DFT results

compound	space group	case	functional	remark	result
BaSnO3	Pm-3m	cubic perovskite structure, in tension along [111], other stresses relaxed	r2SCAN meta-GGA	-	stiffness of the softest long-wavelength acoustic mode at a tensile strain of 7.5% 74.6 GPa; stiffness of the softest long-wavelength acoustic mode at a tensile strain of 10% 66.3 GPa
SiC	P63mc	wurtzite structure, in shear on (10-10) along [-12-10], other stresses relaxed	r2SCAN meta-GGA	-	stiffness of the softest long-wavelength acoustic mode at a shear strain of 24.5% 43.5 GPa
TiAl (titanium aluminide)	#123	L1_0 structure, uniaxial strain normal to (001), lateral lattice fixed	r2SCAN meta-GGA	run without spin, though a magnetic state lies lower at the highest stress	stiffness of the softest long-wavelength acoustic mode at a tensile strain of 3% 36.0 GPa
Al₃Sc (scandium trialuminide)	#221	L12 phase, under P = 4 GPa, shear on the (111) plane in the [112̄] direction, remaining stress components relaxed, shear stress and strain referred to the hydrostatically compressed state	r2SCAN meta-GGA	-	stiffness of the softest long-wavelength acoustic mode at a shear strain of 17.5% 10.4 GPa
Sb₂Te₃ (antimony telluride)	#166	tetradymite structure, tensile strain along [21̄1̄0], remaining stress components zero	r2SCAN+rVV10	past the first instability in r2SCAN+rVV10	stiffness of the softest long-wavelength acoustic mode at a tensile strain of 7.5% 9.9 GPa; stiffness of the softest long-wavelength acoustic mode at a tensile strain of 10% 6.9 GPa; stiffness of the softest long-wavelength acoustic mode at a tensile strain of 13.8% 1.4 GPa; stiffness of the softest long-wavelength acoustic mode at a tensile strain of 22.5% -1.0 GPa
RuSi (ruthenium monosilicide)	#221	relaxed (110)[001] shear, constant hydrostatic P = 8 GPa, stress and strain measured from the pressurized state	r2SCAN meta-GGA	-	stiffness of the softest long-wavelength acoustic mode at a shear strain of 7% 95.3 GPa; stiffness of the softest long-wavelength acoustic mode at a shear strain of 10.5% 86.1 GPa
Ti₅Si₃ (pentatitanium trisilicide)	#193	structure type Mn₅Si₃, tensile axis ∥ [101̄0], other σij = 0	r2SCAN meta-GGA	-	stiffness of the softest long-wavelength acoustic mode at a tensile strain of 15% 52.3 GPa; stiffness of the softest long-wavelength acoustic mode at a tensile strain of 17.5% 42.4 GPa
BN (boron nitride)	#194	hexagonal layered structure stretched along [21̄1̄0], all other stress components relaxed	r2SCAN+rVV10	-	stiffness of the softest long-wavelength acoustic mode at a tensile strain of 18.8% 5.9 GPa; stiffness of the softest long-wavelength acoustic mode at a tensile strain of 22.5% 9.4 GPa
BaZrO₃ (barium zirconate)	#221	cubic perovskite, uniaxial tensile stress along [100], all other stress components zero	r2SCAN meta-GGA	-	stiffness of the softest long-wavelength acoustic mode at a tensile strain of 2.5% 86.4 GPa
BAs (boron arsenide)	#216	stretched along [211], otherwise unconstrained	r2SCAN meta-GGA	-	stiffness of the softest long-wavelength acoustic mode at a tensile strain of 15% 33.3 GPa
Ru (ruthenium)	#194	(112̄0)[0001] shear loading, all other σij = 0	r2SCAN meta-GGA	past the first instability in r2SCAN	stiffness of the softest long-wavelength acoustic mode at a shear strain of 14% 37.3 GPa
PdSi (palladium monosilicide)	#62	MnP prototype, b < a < c setting, [010] tensile loading, other stresses relaxed to zero	r2SCAN meta-GGA	-	stiffness of the softest long-wavelength acoustic mode at a tensile strain of 10% 34.9 GPa; stiffness of the softest long-wavelength acoustic mode at a tensile strain of 12.5% 2.9 GPa
Rh	Fm-3m	in shear on (110) along [1-10], other stresses relaxed	r2SCAN meta-GGA	run without spin, though a magnetic state lies lower at the highest stress	stiffness of the softest long-wavelength acoustic mode at a shear strain of 14% 73.3 GPa
SiO₂ (silica)	#136	rutile-type, [001] uniaxial tension, all other stress components relaxed	r2SCAN meta-GGA	past the first instability in r2SCAN	stiffness of the softest long-wavelength acoustic mode at a tensile strain of 17.5% 79.4 GPa; stiffness of the softest long-wavelength acoustic mode at a tensile strain of 20% 53.7 GPa
ZrN (zirconium nitride)	#225	(111)[11̄0] shear loading, all other σij = 0	r2SCAN meta-GGA	-	stiffness of the softest long-wavelength acoustic mode at a shear strain of 21% 36.6 GPa
V	Im-3m	in tension along [111], other stresses relaxed	r2SCAN meta-GGA	past the first instability in r2SCAN	stiffness of the softest long-wavelength acoustic mode at a tensile strain of 27.5% -1.0 GPa; stiffness of the softest long-wavelength acoustic mode at a tensile strain of 30% -9.3 GPa; stiffness of the softest long-wavelength acoustic mode at a tensile strain of 35% -24.3 GPa